First-principles data

KNaCdSnS4 (space group I-4), Au substituting for Cd, 1 in 4 by PBEsol+SOC => total spin magnetic moment of the cell 0.991 μB, largest local magnetic moment (spin contribution) 0.288 μB, maximum on-site orbital magnetic moment (absolute value) 0.164 μB
InNaK₂P₂ (space group No. 15), neutral phosphorus self-interstitial (Pᵢ), cell size N_atoms = 24 by DFT-r2SCAN (remark: doubtful) => total spin magnetic moment of the cell 0.998 μB
Ca2PbI6 (space group P-31m), neutral Ca vacancy, 27-atom cell by mBEEF (remark: doubtful) => total spin magnetic moment of the cell 1.998 μB
VNbO₅ (space group No. 62), phosphorus incorporated on the oxygen sublattice (P(O)) (site 4 of 4), on 1 of 20 sublattice sites by DFT-r2SCAN => total spin magnetic moment of the cell 1 μB, largest local magnetic moment (spin contribution) 0.430 μB
KTlTe2 (space group I4/mcm), As substituting for Te, 1 in 16 by r²SCAN+D4 => total spin magnetic moment of the cell 1 μB, largest local magnetic moment (spin contribution) 0.511 μB
ordered SnS₀.₇₅Se₁.₂₅ (space group No. 156), arsenic incorporated on the selenium sublattice (As(Se)) (site 2 of 5), on 1 of 15 sublattice sites by rev-vdW-DF2 (remark: doubtful: the moment doesn't fit the electron count, so bands are partly filled on this k-mesh) => total spin magnetic moment of the cell 0.750 μB, largest local magnetic moment (spin contribution) 0.112 μB
KReO4 (space group C2/c), Sr substituting for K, 1 in 4 by DFT-PBEsol (remark: doubtful: the moment doesn't fit the electron count, so bands are partly filled on this k-mesh) => total spin magnetic moment of the cell 0.720 μB, largest local magnetic moment (spin contribution) 0.087 μB
RuY₇O₁₂ (space group No. 2), far configuration by WC => total spin magnetic moment of the cell 2 μB, largest local magnetic moment (spin contribution) 0.734 μB
Ni₃Se₄O₁₀Cl₂ (space group No. 12), iron incorporated on the nickel sublattice (Fe(Ni)) (site 1 of 2), Fe doping level: 16.7% by LDA+SOC (remark: not the ground state) => total spin magnetic moment of the cell 13.98 μB, largest local magnetic moment (spin contribution) 3.635 μB, maximum on-site orbital magnetic moment (absolute value) 0.195 μB
MnTlAsI₆ (space group No. 149), neutral iodine self-interstitial (Iᵢ), cell size N_atoms = 27 by DFT-r2SCAN => total spin magnetic moment of the cell 14 μB, largest local magnetic moment (spin contribution) 4.595 μB
NiRhF6 (space group R-3), O substituting for F, 4.17% O by r²SCAN+rVV10 => total spin magnetic moment of the cell 13 μB, largest local magnetic moment (spin contribution) 1.824 μB
lambda-MnO₂, neutral oxygen vacancy defect (Vac(O)), cell size N_atoms = 24 by GAM (remark: not the ground state) => total spin magnetic moment of the cell 26 μB, largest local magnetic moment (spin contribution) 3.488 μB
CaAgTaS4 (space group Cmcm), Sb substituting for Ca, 1 in 4 by DFT-PBEsol (remark: doubtful) => total spin magnetic moment of the cell 0.327 μB, largest local magnetic moment (spin contribution) 0.059 μB
Bi₂MnMgS₄Br₂ (space group No. 12), arsenic incorporated on the sulfur sublattice (As(S)) (4-fold site), on 1 of 12 sublattice sites by BEEF-vdW (remark: not the ground state) => total spin magnetic moment of the cell 14 μB, largest local magnetic moment (spin contribution) 4.354 μB
famatinite Cu₃SbS₄ (space group No. 121), iron incorporated on the copper sublattice (Fe(Cu)) (site 1 of 2), on 1 of 12 sublattice sites by DFT-HSE06 => total spin magnetic moment of the cell 3.681 μB, largest local magnetic moment (spin contribution) 3.442 μB
TaMoSe3Te, Cr substituting for Mo (next to 3 Se and 3 Te) in a sheet, 1 in 6 by r²SCAN+rVV10 => total spin magnetic moment of the cell 0.005 μB, largest local magnetic moment (spin contribution) 2.433 μB